Simulation summary

r2SCAN gives the (10-12) AlC₃Ta₄ MAX phase surface an E_surf of 2.44 J m⁻².
r2SCAN predicts that the (301) CaIn₆Ni₄ surface (space group I-42m, no. 121) (NM calculation) has an E_surf of 1.18 J m⁻².
r2SCAN gives the (111) Be₁₇Ca₁₂O₂₉ surface (space group F-43m, no. 216) an E_surf of 0.89 J m⁻².
r2SCAN predicts that the (110) β-H₃KSi surface (space group Pnma, no. 62) has an E_surf of 0.18 J m⁻².
r2SCAN gives the (110) RhScTe surface (space group F-43m, no. 216) an E_surf of 1.08 J m⁻².
r2SCAN gives the (11-22) N₆Nb₅ surface (space group P6₃/mcm, no. 193) an E_surf of 2.15 J m⁻².
r2SCAN gives the (201) surface of Y2O2(O2) (space group C2/m) an E_surf of 1.08 J m⁻².
r2SCAN gives the (210) GaIrTi₆ surface (space group Pm-3, no. 200) an E_surf of 2.01 J m⁻².
r2SCAN gives the (131) N₃Y₂Zr surface (space group C2/m, no. 12) an E_surf of 1.28 J m⁻².
r2SCAN gives the (201) Hf₅N₅Sc surface (space group C2/m, no. 12) an E_surf of 2.11 J m⁻².
r2SCAN predicts that the (131) MnNi₅ surface (space group Cmmm, no. 65) has an E_surf of 2.15 J m⁻².
r2SCAN predicts that the (110) surface of BaSbO3 (space group Fm-3m) has an E_surf of 0.53 J m⁻².
r2SCAN predicts that the (210) surface of CaPtGe (space group Pnma) has an E_surf of 1.02 J m⁻².
r2SCAN gives the (100) surface of Cd2Sn2Sb3N (space group C2) an E_surf of 0.41 J m⁻².
r2SCAN predicts that the (11-20) surface of Ag3AsSe3 (space group R3c) has an E_surf of 0.28 J m⁻².
r2SCAN gives the (0001) In₃Na₃O₈Pd surface (space group R-3m, no. 166) an E_surf of 0.83 J m⁻².
r2SCAN+rVV10 predicts that the (111) SSeTl surface (space group C2, no. 5) has an E_surf of 0.31 J m⁻².
r2SCAN predicts that the (001) C₂TiZr₂ surface (space group C2/m, no. 12) has an E_surf of 2.37 J m⁻².
r2SCAN predicts that the (110) surface of L12 Ni3Pt (space group Pm-3m) has an E_surf of 2.26 J m⁻².
r2SCAN gives the (001) MgMoSc surface (space group P4/nmm, no. 129) an E_surf of 0.76 J m⁻².
r2SCAN+rVV10 predicts that the (001) surface of AgHg2AlSe4 (space group I-42m) has an E_surf of 0.25 J m⁻².
r2SCAN predicts that the (0001) As₂Ba₃O₈ surface (space group R-3m, no. 166) has an E_surf of 0.51 J m⁻².
r2SCAN gives the (101) AsLiSr surface (space group Pnma, no. 62) an E_surf of 0.75 J m⁻².
r2SCAN gives the (130) surface of YSc2O4 (space group Cmcm) an E_surf of 1.18 J m⁻².